Within DFT (r2SCAN), In48Li16Na8N [C2/m, No. 12] (ISPIN = 1) is found to have an atomic volume of 23.9 Å^3/atom.
Cd2Sn2As3P [C2] was studied in G0W0 with spin-orbit coupling, where its computed energy band gap equals 0.35 eV.